Computed values

formula & space group & functional & resistivity times mean free path along worst axis [×10⁻¹⁶ Ω m²] & spin polarisation of current [%] \\
\hline
La$_2$AgSn & P4/mmm & r²SCAN & 25.3 & -15 \\